| Crystal | Space group | Case | Theory | Remark | Energy of substitution [eV] |
|---|---|---|---|---|---|
| Ta2RhC | R-3m | Nb substituting for Ta, 1 in 14 | r2SCAN+SOC | doubtful: it includes the strain energy of another functional's geometry | 0.2 |
| CoRu3NbTi3 | No. 38 | Al_Co center, site fraction 1/4 | r2SCAN | - | 0.2 |
| permingeatite (Cu3SbSe4) | - | Ga_Sb center, site fraction 1/4 | PBEsol | - | -1.3 |
| InGeTe | No. 166 | Sn_In center, site fraction 1/8 | PBEsol+D3(BJ) | doubtful: it includes the strain energy of another functional's geometry | 0.6 |